First-principles data

DFT-HSE06 predicts that the (010) surface of 2-MnP4 (P-1) (ending in P over P and Mn, from the bulk band edges) has an ionization potential (IP) of 5.78 eV.
DFT-r2SCAN predicts that the (110) facet of europium aluminum borate (C2, #5) (O termination above O and Al, from the bulk band edges) has an ionization potential (IP) of 7.37 eV.
DFT-HSE06 predicts that the (10-1) facet of BaSr5Te6 (C2/m, #12) (BaSr5Te6 termination above BaSr5Te6, from the bulk band edges) has an ionization potential (IP) of 4.85 eV.
DFT-HSE06 predicts that the (331) surface of BaSrAuAs (F-43m) (ending in half a plane of Au over Sr, from the bulk band edges) has an ionization potential (IP) of 3.32 eV.
DFT-r2SCAN predicts that the (102) facet of bandylite (Cu[B(OH)4]Cl) (half a layer of H termination above O (out of OH), half a layer of Cu2O2H2Cl2, H (out of OH), BO, O, half a layer of H and 2 H, from the bulk band edges) has an ionization potential (IP) of 6.46 eV.
DFT-HSE06 gives the (001) facet of CaTi2O4-type magnesium aluminate (half a layer of O termination above Al, from the bulk band edges) an ionization potential (IP) of 8.35 eV.
DFT-r2SCAN gives the (101) facet of CuMgZnF6 (P4_2nm, #102) (F termination above Cu, F and F, from the bulk band edges) an ionization potential (IP) of 6.57 eV.
DFT-HSE06 gives the (001) facet of barium magnesium fluoride (Cmcm, #63) (half a layer of F termination above BaMgF, from the bulk band edges) an ionization potential (IP) of 9.72 eV.
DFT-HSE06 gives the (110) surface of rock-salt BaTe (Fm-3m) (ending in half a plane of BaTe over BaTe, from the bulk band edges) an ionization potential (IP) of 4.80 eV. Experiment gives BaTe (cubic, Fm-3m) an ionisation energy of 4.8 eV (298 K, photoelectric threshold).
r2SCAN+rVV10 predicts that the (010) facet of antimony trisulfide (P-1, #2) (S termination above S and Sb, from the bulk band edges) has an ionization potential (IP) of 6.30 eV.
DFT-HSE06 gives the (001) facet of Ba2La2Co4O11 (Pmmm, #47) (Co2O3 termination above 2 O, from the bulk band edges) an ionization potential (IP) of 6.41 eV.
DFT-HSE06 gives the (010) facet of tellurium dioxide (Ima2, #46) (O termination above TeO2, from the bulk band edges) an ionization potential (IP) of 7.64 eV.
DFT-r2SCAN predicts that the (01-12) surface of Ca3(PO4)2 (R-3m) (ending in O over Ca, O and P, from the bulk band edges) has an ionization potential (IP) of 7.04 eV.
DFT-r2SCAN gives the (10-14) facet of K3(CO3)F (R-3c, #167) (K termination above O, from the bulk band edges) an ionization potential (IP) of 3.47 eV.
DFT-HSE06 predicts that the (110) facet of AgSnF5 (C2/c, #15) (Ag termination above F, from the bulk band edges) has an ionization potential (IP) of 8.35 eV.
DFT-HSE06 predicts that the (010) facet of AlMoO4 (Cmmm, #65) (O termination above AlMoO2, from the bulk band edges) has an ionization potential (IP) of 6.90 eV.
DFT-HSE06 gives the (100) surface of MgGa2S4 (C2/c) (ending in S over half a plane of S, S, Ga, 2 Ga, half a plane of S and 2 S, from the bulk band edges) an ionization potential (IP) of 6.86 eV.
DFT-HSE06 predicts that the (010) facet of Cs2Hg3I8·H2O (Cm, #8) (HgI termination above I, from the bulk band edges) has an ionization potential (IP) of 6.79 eV.
r2SCAN+U predicts that the (110) facet of ZnMo2O4 (Fd-3m, #227) (MoO1.5 (out of MoO2) termination above ZnMoO2, from the bulk band edges) has an ionization potential (IP) of 4.50 eV.
DFT-HSE06 predicts that the (001) facet of YAgTe2 (P-42_1m, #113) (2 Te termination above Y, from the bulk band edges) has an ionization potential (IP) of 5.14 eV.
DFT-HSE06 gives the (110) facet of calcium oxide (half a layer of CaO termination above CaO, from the bulk band edges) an ionization potential (IP) of 5.04 eV.
r2SCAN+U gives the (110) facet of Sr3Ti2VO9 (C2/m, #12) (half a layer of O termination above SrTiO, from the bulk band edges) an ionization potential (IP) of 5.46 eV.
DFT-HSE06 gives the (010) facet of montroydite (mercuric oxide) (HgO termination above HgO, from the bulk band edges) an ionization potential (IP) of 6.31 eV.
r2SCAN+U gives the (10-11) facet of barium cobalt niobate (P-3m1, #164) (half a layer of CoO2 termination above BaO, from the bulk band edges) an ionization potential (IP) of 5.15 eV.